Simulation summary

| Formula | Symmetry | Case | Functional | Remark | Result |
|---|---|---|---|---|---|
| amorphous In-Ga oxide (In:Ga = 1:1) | - | O atom (bonded to 3 In and 1 Ga at 1.88 to 2.56 Å), defect-free, quenched sample 7 | HSE06 on r2SCAN geometries | such values missed their lab check; a learned potential made the glass | NQCC C_Q for ¹⁷O 3.82 MHz |
| reaction Rh(hfac)(CO)2* → Rh(CO)2* + hfac* on Rh(111) precovered with 0.6 hfac per nm² | - | 1.57 nm² cell, hfac: hexafluoroacetylacetonate | harmonic transition-state theory on RPBE//rev-vdW-DF2 | the saddle is mainly another motion than the bond's breaking; may be too fast, as any rise to the separated fragments isn't counted | log10 of the forward rate constant in s⁻¹ at 200 °C 4.1; log10 of the forward rate constant in s⁻¹ at 300 °C 5.7; log10 of the forward rate constant in s⁻¹ at 400 °C 6.8; log10 of the reactive sticking coefficient at 300 °C, neglecting site blocking by the layer -14.6 |
| amorphous In-Zn oxide (In:Zn = 2:1) | - | O atom (bonded to 4 In; 2.16 Å from the defect) at interstitial H (charge -1; as a hydroxyl; nearest metals Zn at 2.3 Å, In at 2.5 Å, In at 2.7 Å, In at 2.8 Å and In at 2.9 Å) | HSE06 on r2SCAN geometries | such values missed their lab check; a learned potential made the glass; it may ionize in a larger cell; metals trap two of the electrons, and in HSE06 such forms are almost never as stable as charge +1 | NQCC C_Q for ¹⁷O 4.33 MHz |
| the N-terminated rock-salt TaN(111) / fcc Al(111) junction | - | listed from the bottom up, matched at 13:16 surface cells, strained by up to 0.4%, each crystal's close-packed rows turned from the last one's by 14° | r2SCAN + Landauer transport | this method missed its lab check on sharp joins of pure metals; an idealized interface; a layer is distorted or partly rebuilt | AR 4.73 fΩ m²; G/A (Landauer) 0.1856 ×10¹⁵ S/m² |
| hydroxylated α-Al2O3(0001) surface with 15.3 nm⁻² of bridging OH | - | reaction O-H* + SnMe4 → O-SnMe3* + CH4 (first ligand exchange), 1.37 nm² cell | r2SCAN+rVV10 | not checked against measurements | adsorption energy prior to reaction (negative values indicate binding) -0.52 eV; energy of the separated products relative to the separated reactants -0.97 eV; ΔE_rxn (separated reactants → separated products, best site found) -1.03 eV; reaction energy ΔE from non-interacting reactants to adsorbed products, desorption not included -1.17 eV; gaseous product desorption energy 0.20 eV |
| transition state of the gas-phase addition MoO2(acac)2 + NH3 → Mo(NH2O)(acac)2(OH) | - | triplet path; acac: acetylacetonate | ωB97X-D3(BJ) | - | modulus of the imaginary frequency ω‡ 1161 cm^-1; r_Mo–N (extra reactant–reactant bond) 2.97 Å; Mayer bond order for the additional inter-reactant Mo-N bond 0.13; sum of Hirshfeld charges on the atoms of the first reactant -0.41 e; excess of spin-up over spin-down electrons on the first reactant's atoms 1.71 |
| product complex of the gas-phase abstraction MoHCp(CO)3 + O → MoCp(CO)3 + OH | - | triplet | ωB97M-V//ωB97X-D3(BJ) | not checked against measurements | relative enthalpy ΔH at 298 K (isolated reactants taken as zero) -273.8 kJ/mol |
| c-In2O3 | - | C_{O}–Ga_{In} pair, in its lowest form at each charge | DD-r2SCAN | not checked against measurements | triple donor level (3+/2+) above E_v 2.77 eV; pressure coefficient of the (+3/+2) charge transition level with respect to the valence band edge -20 meV/GPa; pressure coefficient of E_C − ε(+3/+2) 56 meV/GPa |
| an extra Sc atom in hydrogenated amorphous silicon nitride (SiN:H) with 20% H | - | charge +1, mean over cells | PBEsol on r2SCAN geometries | not checked against measurements; the glass is a bond-switching model; a lower path may be missing; the guest binds to a flaw of the glass in some cells | activation barrier for moving 10 Å from the ground-state site 3.40 eV |
| O dangling bond (backed by one Si) with added F near the interface of SiO2 on Si(001) | - | 4.0 Å into the amorphous SiO2 from interface 1 | HSE06 | one site in one model; the site was built around H, so may be tight; a lower structure may be missing; the passivant doesn't stay bonded at the defect; the defect moves or rebonds away from this site; not checked against measurements | binding energy of F relative to a free F atom (positive if bound), charge state -1 before and after binding 1.84 eV; F binding energy with respect to the isolated atom, Fermi energy at the valence-band edge of Si (positive if binding is favourable) 1.84 eV; binding energy E_b with respect to a free F atom (E_F at Si mid-gap, E_b > 0 if bound) 1.86 eV; F binding energy with respect to the isolated atom, Fermi energy at the conduction-band edge of Si (positive if binding is favourable) 2.42 eV |
| 4H-SiC | P63mc | Sc on Si's site next to vanadium (V, which isn't a vacancy) on Si's site, 4H polytype, charge +1, spin 1/2, on the quasi-cubic site of Si and the quasi-cubic site of Si, about C1 symmetry, nucleus: V with 4 C at 1.83 to 1.93 Å, part of the defect, 5.13 Å from the atom with the most spin | PBEsol on HSE06 geometries | not checked against measurements | ⁵¹V quadrupolar coupling constant 3.87 MHz |
| adsorbate-free MgO(100) | - | ordered monolayer of the phosphonic acid C4H11O3P (R-PO(OH)2 → RPO3H* + H*, R = butyl, H* on a surface anion), 4.55 molecules per nm², 2 per cell | optB88-vdW on rev-vdW-DF2 geometries | not checked against measurements; protons moved, so the layer isn't quite the equation's product; the molecules pull a cation off the surface, and may etch it | average reaction energy per adsorbate (uncoated surface and gas as reference, negative = favourable) -3.12 eV |
| amorphous In-Ga-Zn-O (In:Ga:Zn = 1:1:4) | - | O atom (bonded to 1 Ga and 2 Zn; 3.68 Å from the defect) at an O vacancy with one H 2.9 Å away (charge -1; as H on metal; the missing O was bonded to 4 Zn; the metals nearest to the vacant site are Zn at 1.1 Å, Zn at 1.6 Å, Zn at 2.2 Å, Zn at 3.2 Å and Zn at 3.3 Å) | HSE06 on r2SCAN geometries | such values missed their lab check; a learned potential made the glass; metals trap two of the electrons, and in HSE06 such forms are almost never as stable as charge +1; includes a lasting rearrangement of the glass | NQCC C_Q for ¹⁷O 5.24 MHz |
| freestanding AlN thin film with (10-10) orientation and 6 cation layers derived from the wurtzite structure (P63mc) | - | 3×2 cell, bare, doped with 1 Lu for Al per 92 Å² cell, dopants in the outermost cation layer | LDA on r2SCAN+rVV10 geometries | the same calculation in r2SCAN+rVV10 missed its lab check | Lu segregation energy from the middle of the slab, negative values favourable -1.457 eV per Lu |
| Ir | Fm-3m | cleavage through a sheet of Ti on Ir sites in the (111) plane, 3.91 Ti per nm² or 1 per 4 primitive cells of the plane, neutral cell, cut between atomic planes 2.22 Å apart | r2SCAN+rVV10 on r2SCAN geometries | not checked against measurements | change in rigid work of separation per Ti atom relative to the pure crystal 0.48 eV; maximum traction under rigid separation (estimated at the r2SCAN peak-traction opening) 45.5 GPa; relative shift of the maximum traction from the pure-crystal value, estimated at the opening of maximum traction in r2SCAN 0.9 % |
| initially bare Mo(100), then modified (added F: 5.1 per nm²) | - | recoil ejection of Mo from the surface, kick along the outward normal to the Mo atom, which has 9 Mo-Mo and 1 Mo-F bonds to the surface and lies 1.48 Å below the highest atom, 0.79 nm² cell at 0 K, one trajectory after a recoil of 7.082 eV | r2SCAN molecular dynamics | - | ΔE_pot(t = 15.25 fs) 1.42 eV; ΔE_pot(t = 32.52 fs) 2.29 eV; ΔE_pot(t = 51.16 fs) 3.71 eV; ΔE_pot(t = 74.04 fs) 4.39 eV; ΔE_pot(t = 103.46 fs) 5.14 eV; ΔE_pot(t = 136.15 fs) 5.76 eV |